Simulation summary

Q: What does r2SCAN+U give for Cs₂TlMo₃F₁₂ (C2/m)?
A: The cesium electric field gradient (V_zz) is 3.21 ×10²¹ V/m², the η_Q(Cs) is 0.52, the Cs quadrupolar coupling magnitude is 0.266 MHz, the highest NQR transition frequency for Cs is 0.055 MHz, the thallium electric field gradient (V_zz) is 6.44 ×10²¹ V/m² and the η_Q(Tl) is 0.94.

Task: estimate the r²SCAN result for Ca₂Ni₂Ga (C2/c).
Answer: calcium electric field gradient (V_zz) 3.05 ×10²¹ V/m², η_Q(Ca) 0.79, Ca quadrupolar coupling magnitude 3.01 MHz, highest NQR transition frequency for Ca 0.601 MHz, nickel electric field gradient (V_zz) -3.36 ×10²¹ V/m² and η_Q(Ni) 0.58

Q: What does r2SCAN+U give for Ba₄Sm₂Cu₂O₉ (P4̄n2)?
A: The barium electric field gradient (V_zz) is -12.7 ×10²¹ V/m², the η_Q(Ba) is 0.88, the Ba quadrupolar coupling magnitude is 72.2 MHz, the highest NQR transition frequency for Ba is 40.5 MHz, the copper electric field gradient (V_zz) is -6.45 ×10²¹ V/m² and the η_Q(Cu) is 0.04.

Q: What does r²SCAN give for Cu₈Al₂Ge (C2/m)?
A: The aluminum electric field gradient (V_zz) is -0.29 ×10²¹ V/m², the η_Q(Al) is 0.95, the Al quadrupolar coupling magnitude is 1.04 MHz, the highest NQR transition frequency for Al is 0.279 MHz, the germanium electric field gradient (V_zz) is 1.55 ×10²¹ V/m² and the η_Q(Ge) is 0.50.

Q: What does r²SCAN give for Ca₂Pt₆ZnB (R3̄m)?
A: The calcium electric field gradient (V_zz) is 1.13 ×10²¹ V/m², the η_Q(Ca) is 0.00, the Ca quadrupolar coupling magnitude is 1.11 MHz, the highest NQR transition frequency for Ca is 0.238 MHz, the zinc electric field gradient (V_zz) is -9.25 ×10²¹ V/m² and the η_Q(Zn) is 0.00.

Q: What does r²SCAN give for BaCaPtGa (Amm2)?
A: The barium electric field gradient (V_zz) is 5.63 ×10²¹ V/m², the η_Q(Ba) is 0.42, the Ba quadrupolar coupling magnitude is 32.1 MHz, the highest NQR transition frequency for Ba is 16.5 MHz, the calcium electric field gradient (V_zz) is -2.90 ×10²¹ V/m² and the η_Q(Ca) is 0.84.

Task: estimate the r2SCAN+U result for MnRh₂O₆ (P4₂/mnm).
Answer: manganese electric field gradient (V_zz) -3.63 ×10²¹ V/m², η_Q(Mn) 0.79, Mn quadrupolar coupling magnitude 29.0 MHz, highest NQR transition frequency for Mn 7.94 MHz, rhodium electric field gradient (V_zz) -7.78 ×10²¹ V/m² and η_Q(Rh) 0.04

Task: estimate the r²SCAN result for LaHfNi₂ (P4/mmm).
Answer: lanthanum electric field gradient (V_zz) -24.9 ×10²¹ V/m², η_Q(La) 0.00, La quadrupolar coupling magnitude 124 MHz, highest NQR transition frequency for La 26.5 MHz, hafnium electric field gradient (V_zz) 20.4 ×10²¹ V/m² and η_Q(Hf) 0.00

Q: What does r²SCAN give for HfMo₇ (Im3̄m)?
A: The hafnium electric field gradient (V_zz) is 0.00 ×10²¹ V/m².

Task: estimate the r²SCAN result for Ta₆GaSb (Pm3̄).
Answer: tantalum electric field gradient (V_zz) -6.13 ×10²¹ V/m², η_Q(Ta) 0.52, Ta quadrupolar coupling magnitude 470 MHz, highest NQR transition frequency for Ta 97.8 MHz, gallium electric field gradient (V_zz) 0.00 ×10²¹ V/m² and antimony electric field gradient (V_zz) 0.00 ×10²¹ V/m²

Q: What does r²SCAN give for YbMnGe (P6̄2m)?
A: The manganese electric field gradient (V_zz) is 3.21 ×10²¹ V/m², the η_Q(Mn) is 0.79, the Mn quadrupolar coupling magnitude is 25.6 MHz and the highest NQR transition frequency for Mn is 7.02 MHz.

Q: What does r2SCAN+U give for Pr₂NiZrO₆ (P2₁/c)?
A: The nickel electric field gradient (V_zz) is 0.57 ×10²¹ V/m², the η_Q(Ni) is 0.36, the Ni quadrupolar coupling magnitude is 2.22 MHz, the highest NQR transition frequency for Ni is 1.14 MHz, the zirconium electric field gradient (V_zz) is -1.70 ×10²¹ V/m² and the η_Q(Zr) is 0.79.

Q: What does r²SCAN give for alpha-PbO₂?
A: The lead electric field gradient (V_zz) is -6.98 ×10²¹ V/m², the η_Q(Pb) is 0.74, the oxygen electric field gradient (V_zz) is -11.9 ×10²¹ V/m², the η_Q(O) is 0.49, the O quadrupolar coupling magnitude is 7.37 MHz and the highest NQR transition frequency for O is 2.12 MHz.

Q: What does r2SCAN+rVV10 give for Na3Sr3GaAs4 (P63mc)?
A: The sodium electric field gradient (V_zz) is 1.06 ×10²¹ V/m², the η_Q(Na) is 0.86, the Na quadrupolar coupling magnitude is 2.67 MHz, the highest NQR transition frequency for Na is 1.49 MHz, the strontium electric field gradient (V_zz) is -2.71 ×10²¹ V/m² and the η_Q(Sr) is 0.98.

Q: What does r²SCAN give for Na₃Ag₂IrO₆ (C2/m)?
A: The silver electric field gradient (V_zz) is 5.14 ×10²¹ V/m² and the η_Q(Ag) is 0.53.

Q: What does r2SCAN+rVV10 give for PbIn₂Br₆ (R3)?
A: The lead electric field gradient (V_zz) is -4.30 ×10²¹ V/m² and the η_Q(Pb) is 0.00.